Calculated properties

We ran r2SCAN+rVV10 on the reaction [C4H9S]* + Hf(NEtMe)4 → NEtMe* + [C4H9S]Hf(NEtMe)3* (Hf(NEtMe)4 = tetrakis(ethylmethylamido)hafnium) at a full inhibitor layer of butanethiol (bound by BuSH → C4H9S* + ½ H2; 6.1 per nm²), less one molecule per cell, on clean Cu(111) (supercell area of 1.48 nm²) (remark: a surface atom is drawn up, over an unknown barrier; an inhibitor lifts off the surface, over an unknown barrier; an unconfirmed saddle) and found that its net Bader charge of the reacting Cu atom at the TS is 0.40 e, its net Bader charge of the reacting S atom at the TS is -0.55 e, its net Bader charge of the reacting Hf atom at the TS is 2.33 e and its net Bader charge of the reacting N atom at the TS is -1.17 e. When the reaction Ru(EtCp)(dmpd) → C14H19Ru* + H* (by C-H scission; Ru(EtCp)(dmpd) = (2,4-dimethylpentadienyl)(ethylcyclopentadienyl)ruthenium) on Cu2O(100) with 5.6 bridging OH per nm² (a model of copper's native oxide) (1.43 nm² cell) is calculated with r2SCAN+rVV10, the net Bader charge of the reacting Cu atom at the TS is 0.55 e, the net Bader charge of the reacting O atom at the TS is -1.18 e, the net Bader charge of the reacting C atom at the TS is -0.43 e and the net Bader charge of the reacting H atom at the TS is 0.41 e.